Computed values

TM gives the (001) face of CaGaAl2 [Pnma] (5.6-Å-thick slab) (remark: doubtful: it includes the strain energy of another functional's geometry) a γ_surf of 1.1 J/m².
PBEsol gives V_Ge^0 in GeSeTe [C2] (36-atom supercell) an average outward displacement of the defect's nearest neighbors of -0.486 Å and a maximum host-atom displacement of 2.196 Å.
HSE06 predicts that W2Pt4Ni3 [C2/m] (remark: doubtful: it includes the strain energy of another functional's geometry) has a heat of formation of -0.3 eV/atom.
SevenNet-l3i5 (machine-learned potential) predicts that Al_Ni^0 in NiAl5 [I4/mcm] (48-atom simulation cell, Ni-rich chemical potentials) has an E_form of 2.9 eV.
r²SCAN predicts that Rh2NiGe [Fm-3m] has a lattice parameter along the a axis of 5.917 Å, a mass density of 10.81 g/cm^3, a ⟨d_NN⟩ of 2.562 Å and a smallest interatomic separation of 2.562 Å.
r²SCAN predicts that V_Bi^0 (site 1 of 2) in Y4GeBi2Te [P2/m] (32-atom cell, chemical potentials of the pure elements) has an E_form of 2.9 eV.
PBEsol gives Mg2Ag2BiSb [Imma] (remark: doubtful: the cell and its end members may not have kept one structure) a ΔH_mix relative to MgAgBi (P4/nmm) and MgAgSb (P4/nmm) of 5.302 meV per atom.
LDA predicts that W4ReS9Te [Cm] has a near-Fermi-level density of states (DOS, window half-width ≈ 0.4 eV) of 0.343 states/eV per atom and a highest spin moment of any atom of 0.006 Bohr magnetons.